{"formula": "monoclinic K1 O3 Ru1", "sg": "P2_1/m", "xc": "MACE-MPA-0 (machine-learned potential)", "polycrystalline shear modulus in the Voigt-Reuss-Hill approximation [GPa]": 21.96, "VRH Young's modulus [GPa]": 57.69, "Voigt-Reuss-Hill Poisson ratio ν_VRH": 0.313, "polycrystalline longitudinal sound velocity [km/s]": 4.381, "polycrystalline transverse sound velocity [km/s]": 2.284, "Debye temperature (elastic) [K]": 309.6}
{"formula": "monoclinic Cd1 Mg2 S3 Se1 Zn1", "sg": "Pm", "xc": "DFT (r2SCAN)", "volume per atom [Å^3/atom]": 23.4}
{"formula": "RbKO2", "sg": "C2/c", "xc": "DFT (LDA)", "remark": "without LO-TO splitting", "highest-frequency Γ mode without LO–TO splitting [cm^-1]": 865}
{"formula": "orthorhombic Co1 In2 Sr1", "sg": "Cmcm", "xc": "v2-sregTM", "mean density of states in a window of roughly ±0.4 eV centred on EF [states/eV per atom]": 0.913}
{"formula": "monoclinic As1 Au1 K1 Rb1", "sg": "P2_1/m", "case": "same cell size and shape as RbKAgAs", "xc": "DFT (PBEsol)", "theoretical direct band gap [eV]": 0.954}
{"formula": "MgZn3O4", "sg": "P-43m", "case": "-4.5% uniaxial strain along [001]", "xc": "MACE-MPA-0 (machine-learned potential)", "strain-induced change in total energy [meV/atom]": 4.230, "uniaxial stress σ (positive in tension) [GPa]": -2.179}
{"formula": "trigonal Pb2 S3 Se3 Ti1", "sg": "P3m1", "xc": "DFT (LDA)", "remark": "doubtful: it includes the strain energy of another functional's geometry", "heat of formation [eV atom⁻¹]": -0.41}
{"formula": "TiIn3", "sg": "I4/mmm", "xc": "DFT (PBEsol)", "min. optical phonon freq. at Γ (imag. as negative) [cm^-1]": 82.79, "phonon-limited basal-plane resistivity at 300 K [μΩ-cm]": 15.93, "phonon-limited electrical resistivity ρc at 300 K [μΩ-cm]": 17.25, "dimensionless electron–phonon coupling λel-ph": 0.189, "electron MFP at 300 K [nm]": 11.06}
{"formula": "cubic Cu4 Nb1 Ru1", "sg": "F-43m", "xc": "DFT (PBEsol)", "min. optical phonon freq. at Γ (imag. as negative) [cm^-1]": 108.5, "dimensionless electron–phonon coupling λel-ph": 0.222, "electron MFP at 300 K [nm]": 7.158}
{"formula": "rhombohedral Ag1 Ba1 Pd1 Zn1", "sg": "R3m", "xc": "hybrid DFT (HSE06)", "heat of formation [eV atom⁻¹]": -0.46}
{"formula": "rhombohedral Al1 Ga2 N4 Sc1", "sg": "R-3m", "case": "same cell size and shape as ScIn2AlN4", "xc": "DFT (r2SCAN)", "theoretical electronic band gap [eV]": 1.69}
{"formula": "monoclinic Cd4 S3 Se1 Te2 Zn2", "sg": "C2", "case": "-1.5% biaxial strain parallel to (001)", "xc": "hybrid DFT (HSE06)", "volume per atom [Å^3/atom]": 26.7}